Simulation summary

formula & case & theory & remark & result \\
\hline
amorphous Ga2O3 & O atom (bonded to 4 Ga; to 3 Ga without the defect; 3.77 Å from the defect) at an O vacancy with one H 2.4 Å away (charge -1; as H on metal; the missing O was bonded to 4 Ga; the metals nearest to the vacant site are Ga at 1.2 Å, Ga at 1.5 Å, Ga at 3.2 Å, Ga at 3.4 Å and Ga at 3.4 Å) & r2SCAN meta-GGA & such values missed their lab check; a learned potential made the glass; metals trap two of the electrons & ¹⁷O quadrupolar coupling constant C_Q 2.75 MHz; quadrupole asymmetry parameter η 0.23 \\
a-GaZnO (Ga:Zn = 1:5) & O atom (bonded to 1 Ga and 2 Zn; 2.82 Å from the defect) at an O vacancy with one H 2.3 Å away (charge -1; as H on metal; the missing O was bonded to 2 Ga and 1 Zn; the metals nearest to the vacant site are Ga at 1.6 Å, Ga at 1.8 Å, Zn at 2.5 Å, Zn at 2.9 Å and Zn at 3.3 Å) & LAK on r2SCAN geometries & such values missed their lab check; a learned potential made the glass; metals trap two of the electrons, and in HSE06 such forms are almost never as stable as charge +1 & ¹⁷O quadrupolar coupling constant C_Q 4.37 MHz \\
a-GaZnO (Ga:Zn = 1:1) & O atom (bonded to 2 Ga and 1 Zn; 3.18 Å from the defect) at an O vacancy holding one H (charge +1; as H on metal; the missing O was bonded to 1 Ga and 2 Zn; nearest metals Zn at 2.0 Å, Ga at 2.1 Å, Zn at 2.3 Å, Ga at 2.9 Å and Ga at 3.2 Å) & r2SCAN meta-GGA & such values missed their lab check; a learned potential made the glass & ¹⁷O quadrupolar coupling constant C_Q -3.63 MHz; quadrupole asymmetry parameter η 0.56 \\
a-In–Ga–Zn–O with cation ratio In:Ga:Zn = 1:2:1 & O atom (bonded to 1 In and 2 Ga; 3.23 Å from the defect) at an O vacancy (charge +2; the missing O was bonded to 1 In and 2 Ga; nearest metals Ga at 2.0 Å, In at 2.4 Å, Ga at 3.0 Å, Ga at 3.1 Å and Ga at 3.2 Å) & LAK on r2SCAN geometries & such values missed their lab check; a learned potential made the glass & ¹⁷O quadrupolar coupling constant C_Q 3.79 MHz \\
a-In–Ga–Zn–O with cation ratio In:Ga:Zn = 4:1:1 & O atom (bonded to 4 In; 3.89 Å from the defect) at an O vacancy (charge +2; the missing O was bonded to 3 In; nearest metals In at 2.3 Å, In at 2.4 Å, In at 2.8 Å, In at 3.6 Å and In at 3.6 Å) & r2SCAN meta-GGA & such values missed their lab check; a learned potential made the glass; includes a lasting rearrangement of the glass & ¹⁷O quadrupolar coupling constant C_Q 4.30 MHz; quadrupole asymmetry parameter η 0.61 \\
a-InGaO (In:Ga = 2:1) & O atom (bonded to 2 In and 1 Ga; 3.27 Å from the defect) at interstitial H (charge -1; as a hydroxyl; nearest metals In at 2.6 Å, In at 2.6 Å, In at 2.6 Å, Ga at 2.8 Å and In at 2.9 Å) & LAK on r2SCAN geometries & such values missed their lab check; a learned potential made the glass; it may ionize in a larger cell; metals trap two of the electrons, and in HSE06 such forms are almost never as stable as charge +1 & ¹⁷O quadrupolar coupling constant C_Q 5.10 MHz \\
amorphous In-Ga-Zn oxide (In:Ga:Zn = 2:3:1) & O atom (bonded to 3 Ga at 1.82 to 2.02 Å), defect-free, quenched sample 4 & r2SCAN with semicore states & such values missed their lab check; a learned potential made the glass & ¹⁷O quadrupolar coupling constant C_Q 3.87 MHz \\
a-In–Ga–Zn–O with cation ratio In:Ga:Zn = 3:1:1 & O atom (neighbours Ga at 1.90 Å (which has 4 O), In at 2.08 Å (5 O), In at 2.19 Å (6 O); 2.47 Å from the defect) at interstitial H (charge -1; as H on metal; nearest metals Zn at 1.6 Å, Ga at 1.8 Å, In at 3.1 Å, In at 3.3 Å and In at 3.3 Å) & HSE06 on r2SCAN geometries & such values missed their lab check; a learned potential made the glass; usually not the lowest form at this charge & ¹⁷O quadrupolar coupling constant C_Q 5.23 MHz; quadrupole asymmetry parameter η 0.51 \\
a-In–Ga–Zn–O with cation ratio In:Ga:Zn = 10:1:1 & O atom (bonded to 4 In; 3.07 Å from the defect) at an O vacancy holding one H (charge +1; as H on metal; the missing O was bonded to 3 In and 1 Ga; nearest metals Ga at 1.9 Å, In at 2.3 Å, In at 2.5 Å, In at 2.8 Å and In at 3.5 Å) & LAK on r2SCAN geometries & such values missed their lab check; a learned potential made the glass & ¹⁷O quadrupolar coupling constant C_Q 1.76 MHz \\
amorphous In-Ga-Zn oxide (In:Ga:Zn = 3:2:1) & O atom (bonded to 1 In and 2 Ga; to 1 In, 2 Ga and 1 Zn without the defect; 3.58 Å from the defect) at an O vacancy (charge +2; the missing O was bonded to 1 In and 2 Ga; nearest metals In at 2.2 Å, Ga at 2.4 Å, Ga at 3.2 Å, In at 3.7 Å and Ga at 3.8 Å) & LAK on r2SCAN geometries & such values missed their lab check; a learned potential made the glass & ¹⁷O quadrupolar coupling constant C_Q 4.88 MHz \\
a-InGaO (In:Ga = 1:5) & O atom (bonded to 2 In and 2 Ga at 1.91 to 2.43 Å), defect-free, quenched sample 8 & LAK on r2SCAN geometries & such values missed their lab check; a learned potential made the glass & ¹⁷O quadrupolar coupling constant C_Q -2.92 MHz \\
amorphous Ga-Zn oxide (Ga:Zn = 2:1) & O atom (bonded to 2 Ga and 1 Zn; 2.72 Å from the defect) at interstitial H (charge +1; as a hydroxyl; nearest metals Ga at 2.4 Å, Zn at 2.4 Å, Ga at 2.6 Å, Ga at 3.1 Å and Ga at 3.3 Å) & HSE06 on r2SCAN geometries & such values missed their lab check; a learned potential made the glass & ¹⁷O quadrupolar coupling constant C_Q 5.56 MHz \\
a-GaZnO (Ga:Zn = 5:1) & O atom (bonded to 2 Ga and 1 Zn at 1.82 to 2.09 Å), defect-free, quenched sample 6 & r2SCAN with semicore states & such values missed their lab check; a learned potential made the glass & ¹⁷O quadrupolar coupling constant C_Q 5.82 MHz \\
a-InGaO (In:Ga = 1:2) & O atom (bonded to 1 In and 3 Ga; 2.52 Å from the defect) at an O vacancy holding two H (charge +2; as one H on metal and a hydroxyl; the missing O was bonded to 1 In and 2 Ga; nearest metals Ga at 1.9 Å, In at 2.2 Å, Ga at 2.5 Å, Ga at 2.8 Å and Ga at 3.6 Å) & HSE06 on r2SCAN geometries & such values missed their lab check; a learned potential made the glass; the sign means little, as η is near 1 & ¹⁷O quadrupolar coupling constant C_Q 1.81 MHz \\
amorphous In-Ga-Zn oxide (In:Ga:Zn = 1:3:2) & O atom (bonded to 3 Ga; 3.00 Å from the defect) at an O vacancy holding one H (charge +1; as H on metal; the missing O was bonded to 2 Ga and 1 Zn; nearest metals Ga at 1.8 Å, Ga at 1.9 Å, Zn at 2.2 Å, Ga at 2.9 Å and Zn at 3.4 Å) & LAK on r2SCAN geometries & such values missed their lab check; a learned potential made the glass & ¹⁷O quadrupolar coupling constant C_Q 5.47 MHz \\
a-InZnO (In:Zn = 5:1) & O atom (bonded to 3 In at 2.07 to 2.08 Å), defect-free, quenched sample 6 & r2SCAN with semicore states & such values missed their lab check; a learned potential made the glass & ¹⁷O quadrupolar coupling constant C_Q 5.61 MHz \\